Simulation summary

[HSE06] PuHCl4 (P-1): calculated band-gap energy = 3.40 eV
[HSE06] MnSn2Te3 (Pnma): calculated band-gap energy = 0.86 eV
[HSE06] GaPSeS3 (P1): calculated band-gap energy = 3.14 eV
[HSE06] FrLiZnS2 (I-4m2): calculated band-gap energy = 3.44 eV